1. WMoSe3S (P3m1), at 300 K: r²SCAN+rVV10 cubic anharmonic force as a percentage of the harmonic force at classical thermal displacements 12, four-phonon scattering as a percentage of all scattering of heat-carrying phonons 3, coherence contribution to lattice thermal conductivity in percent 0.00